First-principles data

| Compound | Space group | System | Theory | Mean nearest-neighbor separation [angstrom] | Distance between the top and bottom atomic planes of the slab [angstrom] | Shortest interatomic distance [angstrom] |
|---|---|---|---|---|---|---|
| ZrTa₄C₅ (010) surface | Immm, No. 71 | t_film = 6.8 Å | PBE | 2.184 | 4.713 | 2.080 |
| Ni3Sn | P63/mmc | (0001) surface, 6.3 Å film | PBEsol | 2.524 | 4.504 | 2.499 |